DFT results

rev-vdW-DF2 run on Cu(111) (clean surface), ordered monolayer of the phosphonic acid C4H11O3P (R-PO(OH)2 → RPO3H* + ½ H2, R = butyl) (remark: not checked against measurements; a small difference, which magnifies errors) finished: incremental reaction energy per added molecule (3.64 → 4.55 nm⁻², negative if exothermic) = -1.9 eV, incremental reaction energy per added molecule (4.55 → 5.21 nm⁻², negative if exothermic) = -1.0 eV
optB88-vdW on rev-vdW-DF2 geometries run on pristine m-HfO2(001), ordered monolayer of the thiol C2H6S (R-SH → RS* + H*, R = ethyl, H* on a surface anion) (remark: not checked against measurements; a small difference, which magnifies errors) finished: incremental reaction energy per added molecule (2.53 → 3.79 nm⁻², negative if exothermic) = -1.2 eV
optB88-vdW//r2SCAN+rVV10 run on methylated amorphous SiO2 (a model of SiOCH), with 2.8 Si-CH3 and 1.4 OH per nm², inhibitor layer of acetic acid (bound by AcOH + OH* → C2H3O2* + H2O), 1.45 nm² cell (remark: r2SCAN+rVV10 missed its lab check on layers' densities and losses; another form might fill its gaps; one patch of a glass that a learned potential made; the slab may have a lower form) finished: incremental reaction energy per molecule from 0 to 0.7 molecules per nm² = -0.03 eV, incremental reaction energy per molecule from 0.7 to 1.4 molecules per nm² = 0.71 eV
optB88-vdW//r2SCAN+rVV10 run on bare (110) face of molybdenum, inhibitor layer of thiophene (bound by thiophene → C4H4S*), 1.54 nm² cell (remark: r2SCAN+rVV10 missed its lab check on layers' densities and losses; a denser layer of further products may form) finished: incremental reaction energy per molecule from 2 to 2.6 molecules per nm² = -3.83 eV
optB88-vdW//r2SCAN+rVV10 run on bare (110) face of tungsten, inhibitor layer of FC6H4NH2 (bound by FC6H4NH2 → C6H5NF* + ½ H2), 1.48 nm² cell (remark: r2SCAN+rVV10 missed its lab check on layers' densities and losses) finished: incremental reaction energy per molecule from 0 to 0.7 molecules per nm² = -2.44 eV, incremental reaction energy per molecule from 0.7 to 1.3 molecules per nm² = -2.70 eV, incremental reaction energy per molecule from 1.3 to 2 molecules per nm² = -1.55 eV, incremental reaction energy per molecule from 2 to 2.7 molecules per nm² = -1.94 eV, incremental reaction energy per molecule from 2.7 to 3.4 molecules per nm² = -0.40 eV
HSE06-D3(BJ)//r2SCAN+rVV10 run on a-Si3N4 with 4.3 NH2/nm² and 4.3 NH/nm², inhibitor layer of CF3C2H4SH (bound by CF3C2H4SH + NH2* → C3H4SF3* + NH3), 1.16 nm² cell (remark: r2SCAN+rVV10 missed its lab check on layers' densities and losses; one patch of a glass that a learned potential made; the slab has a lower form; this layer may not form) finished: incremental reaction energy per molecule from 0 to 0.9 molecules per nm² = -0.56 eV, incremental reaction energy per molecule from 0.9 to 1.7 molecules per nm² = -0.45 eV, incremental reaction energy per molecule from 1.7 to 2.6 molecules per nm² = -0.47 eV, incremental reaction energy per molecule from 2.6 to 3.4 molecules per nm² = -0.06 eV, incremental reaction energy per molecule from 3.4 to 4.3 molecules per nm² = 0.50 eV
optB88-vdW on rev-vdW-DF2 geometries run on Ru(0001) (clean surface), ordered monolayer of the thiol C7H8S (R-SH → RS* + ½ H2, R = benzyl) (remark: not checked against measurements; a small difference, which magnifies errors) finished: incremental reaction energy per added molecule (3.17 → 3.97 nm⁻², negative if exothermic) = -2.4 eV, incremental reaction energy per added molecule (3.97 → 4.54 nm⁻², negative if exothermic) = -1.9 eV
optB88-vdW on rev-vdW-DF2 geometries run on pristine m-WO3(001), ordered monolayer of the thiol C8H18S (R-SH → RS* + H*, R = octyl, H* on a surface anion) (remark: not checked against measurements; a small difference, which magnifies errors; at one density or more, protons moved, so the layer isn't quite the equation's product) finished: incremental reaction energy per added molecule (1.84 → 3.69 nm⁻², negative if exothermic) = -2.0 eV